Simulation summary

InGaZnO4 in a low-density amorphous state at 5.53 g/cm³, O atom (bonded to 2 In, 1 Ga and 1 Zn; 3.47 Å from the defect) at an O vacancy holding two H (charge +2; as one H on metal and a hydroxyl; the missing O was bonded to 3 In and 1 Ga; nearest metals Ga at 1.9 Å, In at 2.3 Å, In at 2.4 Å, In at 2.6 Å and In at 3.5 Å)
functional: r2SCAN meta-GGA
remark: such values missed their lab check; a learned potential made the glass; includes a lasting rearrangement of the glass
¹⁷O C_Q: 3.76 MHz
EFG tensor asymmetry: 0.41